First-principles data

Within MGGAC, tetragonal ordered In0.2Al0.8Sb (100) (I-4m2) (4.4 Å thin film) is found to have an electron affinity of 3.6 eV.
Within DFT-PBEsol, the (010) surface of Rb2PdO2 (Cmc21) (22.3 Å film) is found to have an electron affinity of 1.5 eV.
Within DFT-r2SCAN, orthorhombic ordered In0.2Al0.8As0.6Sb0.4 (100) (Imm2) (8.4 Å thin film) is found to have an electron affinity of 4.0 eV.
Within DFT (LDA), triclinic InSeO3F (100) (P-1) (8.2 Å thin film) is found to have an electron affinity of 4.9 eV.
Within DFT-HSE06, the (110) surface of Pb5Se4Te (I4/mmm) (12.4 Å film) is found to have an electron affinity of 3.3 eV.
Within DFT (LDA), a nanosheet of monoclinic ordered PdSe0.5S1.5 (Pc) (thickness of 3 layers) is found to have an electron affinity of 5.0 eV.
trigonal CoAs2O6 (11-20) (P-31m) (4.8 Å thin film) was studied in DFT-PBEsol (remark: not the ground state), where its electron affinity equals 6.0 eV.
rhombohedral ordered Mg0.5Cd0.5Se0.5Te0.5 (11-20) (R3m) (8.8 Å thin film) was studied in DFT-PBEsol, where its electron affinity equals 3.8 eV.
Within r2SCAN+SOC, trigonal ordered Ba0.5Sr0.5ZnSn (11-20) (P-3m1) (4.6 Å thin film) is found to have an electron affinity of 2.7 eV.
Within sX-LDA, the (010) surface of IrSbP (P21/c) (12.3 Å film) is found to have an electron affinity of 4.9 eV.
cubic RhSrKH6 (110) (F-43m) (5.4 Å thin film) was studied in HISS, where its electron affinity equals 1.1 eV.
Within DFT-PBEsol, the (100) surface of CsKS (P4/nmm) (12.6 Å film) is found to have an electron affinity of 1.2 eV.
The (11-20) surface of La2PdNiSb2 (P-6m2) (9.0 Å film) was studied in MS-B86bl, where its electron affinity equals 3.4 eV.
Within DFT-r2SCAN, trigonal Ti2TaO6 (11-20) (P-31m) (5.0 Å thin film) is found to have an electron affinity of 4.1 eV.
tetragonal Zn3Sr2As2O2 (100) (I4/mmm) (8.1 Å thin film) was studied in vdW-DF3-opt2, where its electron affinity equals 3.8 eV.
S-site Te (Te_S) (site 1 of 3) in a sheet of ordered PtS1.5Se0.5 (16.7% Te doping) was studied in DFT-PBEsol (remark: doubtful), where its electron affinity equals 4.2 eV.
Within r2SCAN-L, the (100) surface of CsAsF4 (C2) (19.0 Å film) is found to have an electron affinity of 1.9 eV.
Within DFT-r2SCAN, the (010) surface of CsGeTaS5 (P-1) (13.2 Å film) is found to have an electron affinity of 3.8 eV.
Within DFT-PBEsol, monoclinic Al2Ga3N2Sb3 (010) (Cm) (7.7 Å thin film) is found to have an electron affinity of 4.0 eV.
Within DFT-r2SCAN, the (11-20) surface of HgSbP (P3m1) (3.8 Å film) is found to have an electron affinity of 4.4 eV.
Within r2SCAN+D3(BJ), a nanosheet of monoclinic B2NAs (C2) (number of layers: 1) is found to have an electron affinity of 3.9 eV.
Within DFT-r2SCAN, rhombohedral ordered Hg0.4Zn0.6Te (11-20) (R3m) (8.8 Å thin film) is found to have an electron affinity of 3.8 eV.
Within HSE12, orthorhombic germanium(IV) oxide (100) (Pnma) (4.8 Å thin film) is found to have an electron affinity of 3.8 eV.
rhombohedral LuYO3 (11-20) (R3c) (11.4 Å thin film) was studied in HSEsol, where its electron affinity equals 1.9 eV.
Within DFT-PBEsol, monoclinic BiSO3F (010) (P21/m) (10.6 Å thin film) is found to have an electron affinity of 3.5 eV.
A nanosheet of monoclinic aluminium thiophosphate (C2/m) (number of layers: 1) was studied in HLE16, where its electron affinity equals 5.2 eV.
Within DFT-HSE06, hexagonal SnY2C (11-20) (P63/mmc) (3.6 Å thin film) (remark: doubtful) is found to have an electron affinity of 2.2 eV.
Within DFT (LDA), a (100) film of YAl3O6 (about 10 Å thick (on the ordered crystal's own axes), with In for the outermost Al) (remark: doubtful: the cells may differ in a second way, such as a distortion that only some of them made, so their differences needn't come from the stated change) is found to have an electron affinity of 3.7 eV.
monoclinic ordered Hg0.5Zn0.5S0.25Te0.75 (010) (Cm) (6.5 Å thin film) was studied in DFT-HSE06, where its electron affinity equals 3.7 eV.
Within DFT-HSE06, rhombohedral InSbTe2 (11-20) (R3m) (8.6 Å thin film) is found to have an electron affinity of 3.8 eV.
orthorhombic Ag2K2GeSe4 (010) (Fddd) (13.7 Å thin film) was studied in SG4, where its electron affinity equals 3.6 eV.
Within DFT-HSE06, monoclinic TiMn2Se4 (010) (Cm) (5.2 Å thin film) is found to have an electron affinity of 5.2 eV.